We ran HISS on the (010) surface of orthorhombic distrontium silicate (Sr₂SiO₄) (Fddd, #70) (12.7 Å film) (remark: doubtful: it includes the strain energy of another functional's geometry) and found that its surface energy is 1.2 J/m2. When the (110) surface of tetragonal CoCu₃Al (I4mm, #107) (3.8 Å film) is calculated with r2SCAN meta-GGA, the surface energy is 1.6 J/m2. When the (100) surface of tetragonal Li₂RaGeSe₄ (I4̄2m, #121) (3.5 Å film) is calculated with GGA-PBEsol, the surface energy is 0.4 J/m2. We ran SevenNet-l3i5 (machine-learned potential) on the (001) surface of tetragonal Ba₂VO₄ (I4/mmm, #139) (6.6 Å film) and found that its surface energy is 0.2 J/m2. We ran GGA-PBEsol on the (110) surface of tetragonal Fe₄CoGa (P4/mmm, #123) (8.1 Å film) and found that its surface energy is 2.2 J/m2. When the (001) surface of Pd3AsSe (C2/m) (12.8 Å film) is calculated with HSEsol (remark: doubtful: it includes the strain energy of another functional's geometry), the surface energy is 0.6 J/m2. When the (100) surface of tetragonal HfNiSi₂ (P4/nmm, #129) (7.3 Å film) is calculated with PET-OMat-S (machine-learned potential), the surface energy is 1.8 J/m2. We ran PET-OMat-S (machine-learned potential) on the (101̄0) surface of rhombohedral Bi₂AsTe (R3̄m, #166) (3.9 Å film) and found that its surface energy is 0.3 J/m2. When the (001) surface of cubic MgTi₄O₈ (F4̄3m, #216) (4.2 Å film) is calculated with HISS (remark: doubtful: it includes the strain energy of another functional's geometry), the surface energy is 0.7 J/m2. We ran GGA-PBEsol on the (100) surface of tetragonal MoIr₂Co (I4/mmm, #139) (7.6 Å film) and found that its surface energy is 3.4 J/m2. We ran PET-OMAD-S (machine-learned potential) on the (010) surface of PtAg (Pmmn) (7.1 Å film) and found that its surface energy is 1.3 J/m2. When the (110) surface of tetragonal Ca₄Ga₂N (I4₁/amd, #141) (8.4 Å film) is calculated with HISS (remark: doubtful: it includes the strain energy of another functional's geometry), the surface energy is 0.9 J/m2.